DFT results

formula  system  theory  remark  P_ind normal to the film (E = 1 MV/cm, softer sense) [μC/cm²]  out-of-plane energy storage density at 1 MV/cm (softer polarity) [J/cm³]
perovskite-type BaTiO3  (001) film clamped to the lattice of SrRuO3, space group P4mm, pseudocubic axes a ≤ b, single domain at 0 K and fixed strain  PBEsol  the same calculation in r2SCAN+rVV10 missed its lab check; the cell is polar, so this may be a frozen ferroelectric's response; r2SCAN+rVV10 missed a lab check of how strain shifts anatase's soft mode  1.92  0.95
rutile TiO2 with 2 Al for Ti and 1 O vacancy in 16 formula units  lowest arrangement found, (101) film clamped to the lattice of MoO2, space group P1, the ideal rutile cell's axes, single domain at 0 K and fixed strain  PBEsol  the same calculation in r2SCAN+rVV10 missed its lab check; the rutile cell can't hold a distortion that may lower it; for one orientation of the dopants; seems to include a switch that may be irreversible; the cell is polar, so this may be a frozen ferroelectric's response; r2SCAN+rVV10 missed a lab check of how strain shifts anatase's soft mode; undoped rutile TiO2 comes out much too soft  21.00  7.48
perovskite-phase SrTiO3 with Ba occupying 3 of the Sr sites in 4 formula units  lowest arrangement found, (001) film clamped to the lattice of SrVO3, space group P4mm, pseudocubic axes a ≤ b, single domain at 0 K and fixed strain  PBEsol  the same calculation in r2SCAN+rVV10 missed its lab check; functionals give different forms of the perovskite cell; for one orientation of the dopants; the cell is polar, so this may be a frozen ferroelectric's response; r2SCAN+rVV10 missed a lab check of how strain shifts anatase's soft mode; omits the quantum motion that keeps real SrTiO3 non-polar  1.65  0.82
rutile-type TiO2 with 2 substitutional Sc on the Ti sublattice and 1 vacancy on the O sublattice per 8-formula-unit cell  (101) film commensurately strained to a MoO2 substrate, minimum-energy configuration among those examined, P1, ideal rutile crystal axes, single domain, 0 K, all strains held constant  LDA  the same calculation in r2SCAN+rVV10 missed its lab check; r2SCAN+rVV10 missed a lab check of how strain shifts anatase's soft mode; undoped rutile TiO2 comes out much too soft  3.14  1.56
rutile-type TiO2 with 2 substitutional Ga on the Ti sublattice and 1 vacancy on the O sublattice per 8-formula-unit cell  most stable arrangement found, (110)-oriented film, +2% in-plane biaxial strain, P1 symmetry, axes of the ideal rutile cell, a ≤ b, monodomain, clamped-cell response at 0 K  PBEsol  the same calculation in r2SCAN+rVV10 missed its lab check; for one orientation of the dopants; the cell is polar, so this may be a frozen ferroelectric's response; r2SCAN+rVV10 missed a lab check of how strain shifts anatase's soft mode; undoped rutile TiO2 comes out much too soft  5.13  2.53
rutile-type TiO2 with 2 substitutional Al on the Ti sublattice and 1 vacancy on the O sublattice per 16-formula-unit cell  lowest-energy configuration found, (110) film under +1% biaxial strain, space group Cm, ideal rutile axes with a ≤ b, single domain at 0 K and constant strain  LDA  the same calculation in r2SCAN+rVV10 missed its lab check; the rutile cell can't hold a distortion that may lower it; for one orientation of the dopants; the cell is polar, so this may be a frozen ferroelectric's response; r2SCAN+rVV10 missed a lab check of how strain shifts anatase's soft mode; undoped rutile TiO2 comes out much too soft  5.54  2.72
perovskite SrTiO3 with 3 Ba for Sr in 4 formula units  lowest arrangement found, (111) film clamped to the lattice of SrRuO3, space group Pm, pseudocubic axes a ≤ b ≤ c, single domain at 0 K and fixed strain  r2SCAN+rVV10 with PBEsol's Born charges and ε∞  this method missed its lab check; for one orientation of the dopants; the cell is polar, so this may be a frozen ferroelectric's response; r2SCAN+rVV10 missed a lab check of how strain shifts anatase's soft mode; omits the quantum motion that keeps real SrTiO3 non-polar  7.86  4.50
perovskite-type SrTiO3  (111) film at +3% biaxial strain, space group Cc, pseudocubic axes a ≤ b ≤ c, single domain at 0 K and fixed strain  r2SCAN+rVV10 with PBEsol's Born charges and ε∞  this method missed its lab check; the cell is polar, so this may be a frozen ferroelectric's response; r2SCAN+rVV10 missed a lab check of how strain shifts anatase's soft mode; omits the quantum motion that keeps real SrTiO3 non-polar  5.84  3.00
perovskite-type NaTaO3  (001) film at +3% biaxial strain, space group Cc, pseudocubic axes a ≤ b, single domain at 0 K and fixed strain  LDA  the same calculation in r2SCAN+rVV10 missed its lab check; the cell is polar, so this may be a frozen ferroelectric's response; r2SCAN+rVV10 missed a lab check of how strain shifts anatase's soft mode; the soft mode is very sensitive to the pseudopotentials  5.46  2.69
rutile-type TiO2 with 2 substitutional Al on the Ti sublattice and 1 vacancy on the O sublattice per 16-formula-unit cell  lowest arrangement found, (101) film strained 50% of the way to the lattice of IrO2, space group Cm, the ideal rutile cell's axes, single domain at 0 K and fixed strain  r2SCAN+rVV10 with PBEsol's Born charges and ε∞  this method missed its lab check; the rutile cell can't hold a distortion that may lower it; functionals give different space groups; for one orientation of the dopants; the cell is polar, so this may be a frozen ferroelectric's response; r2SCAN+rVV10 missed a lab check of how strain shifts anatase's soft mode; undoped rutile TiO2 comes out much too soft  16.53  6.10
rutile TiO2 with 1 Al for Ti and 1 interstitial H in 8 formula units  lowest arrangement found, (101) film clamped to the lattice of RuO2, space group P1, the ideal rutile cell's axes, single domain at 0 K and fixed strain  PBEsol  the same calculation in r2SCAN+rVV10 missed its lab check; for one orientation of the dopants; r2SCAN+rVV10 missed a lab check of how strain shifts anatase's soft mode; undoped rutile TiO2 comes out much too soft  14.68  6.72
4-formula-unit SrTiO3 perovskite supercell with 1 La substituted for Sr and 1 Al for Ti  lowest-energy configuration found, (001) film under -1% biaxial strain, space group P2, pseudocubic axes with a ≤ b, single domain, constant strain, 0 K  r2SCAN+rVV10 with PBEsol's Born charges and ε∞  this method missed its lab check; for one orientation of the dopants; r2SCAN+rVV10 missed a lab check of how strain shifts anatase's soft mode; omits the quantum motion that keeps real SrTiO3 non-polar  5.79  2.84
rutile TiO2 with 1 Si for Ti in 8 formula units  (110) film at +2% biaxial strain, space group P1, the ideal rutile cell's axes a ≤ b, single domain at 0 K and fixed strain  PBEsol  the same calculation in r2SCAN+rVV10 missed its lab check; functionals disagree on how polar it is; for one orientation of the dopants; seems to include a switch that may be irreversible; the cell is polar, so this may be a frozen ferroelectric's response; r2SCAN+rVV10 missed a lab check of how strain shifts anatase's soft mode; undoped rutile TiO2 comes out much too soft  20.13  5.61
(Al, Ta) co-doped rutile TiO2 with 1 Al and 1 Ta on Ti sites in 8 formula units  (101) film commensurately strained to a SnO2 substrate, minimum-energy configuration among those examined, P1, ideal rutile crystal axes, single domain, 0 K, all strains held constant  LDA  the same calculation in r2SCAN+rVV10 missed its lab check; for one orientation of the dopants; r2SCAN+rVV10 missed a lab check of how strain shifts anatase's soft mode; undoped rutile TiO2 comes out much too soft  8.09  4.00
rutile-type TiO2 with 2 substitutional Sc on the Ti sublattice and 1 vacancy on the O sublattice per 8-formula-unit cell  min-energy config. found, (110) film, -2% biaxial strain, SG Imm2, ideal rutile axes, a ≤ b, monodomain, 0 K, const. strain  PBEsol  the same calculation in r2SCAN+rVV10 missed its lab check; for one orientation of the dopants; r2SCAN+rVV10 missed a lab check of how strain shifts anatase's soft mode; undoped rutile TiO2 comes out much too soft  1.49  0.74
rutile-type TiO2 with 2 substitutional Al on the Ti sublattice and 1 vacancy on the O sublattice per 8-formula-unit cell  (101) film commensurately strained to a RuO2 substrate, minimum-energy configuration among those examined, P1, ideal rutile crystal axes, single domain, 0 K, all strains held constant  r2SCAN+rVV10 with PBEsol's Born charges and ε∞  this method missed its lab check; r2SCAN+rVV10 missed a lab check of how strain shifts anatase's soft mode; undoped rutile TiO2 comes out much too soft  5.21  2.59